DFT results

## Fe$_3$CoB$_4$ (Amm2)
r2SCAN results
net moment: 0.77 μB/atom

## Sm2O3 (C2/m)
G₀W₀@r2SCAN results
remark: 4f levels left out
theoretical excess of the least direct gap over the band gap by G0W0, before the exciton: 0.14 eV

## (0001)-oriented Nd$_2$Au$_2$Zn$_{15}$ surface (R$\bar{3}$m)
RPBE results
remark: on the NdZn3 side of (0001), next to Nd and Zn
barrier to splitting adsorbed CO in RPBE: 1.54 eV
barrier to splitting gaseous CO in RPBE: 1.03 eV
energy of CO's fragments side by side in RPBE: -0.50 eV
transition-state energy for splitting CO in RPBE: 1.028 eV

## AgS$_2$ (Pa$\bar{3}$)
r2SCAN results
density: 4.80 g/cm³
energy above competing phases: -19 meV/atom
cohesive energy: 2.99 eV/atom
states at Fermi level: 0.44 per eV per atom

## BiAlSe$_3$ (P2$_1$/c)
HSE06+D3 results
net moment: 0.00 μB/atom

## RhIn$_2$ (P4/mmm)
r2SCAN results
shear modulus: 48 GPa
Young's modulus: 126 GPa

## Cd2TeSe (P-4m2), Cu on Cd's site
the study of a defect (r2SCAN+rVV10, against HSE06's band edges, with one trapped carrier's self-interaction removed) results
defect's formation energy in mid-gap, under the growth that favours it: 0.51 eV

## (111)-oriented diniobium carbide surface (Fd$\bar{3}$m)
r2SCAN results
surface energy: 2.69 J/m2